Calculated properties

| formula | space group | system | functional | m*_DOS (holes, G0W0) [m0] |
|---|---|---|---|---|
| Zn2Si2SbAs3 | C2 | start: r²SCAN, carriers: holes | G0W0@r2SCAN, with spin-orbit coupling where it matters, at 300 K | 0.33 |
| ZnMgRb2F6 | P4/mmm | start: r²SCAN, carriers: holes | G0W0@r2SCAN, with spin-orbit coupling where it matters, at 300 K | 2.93 |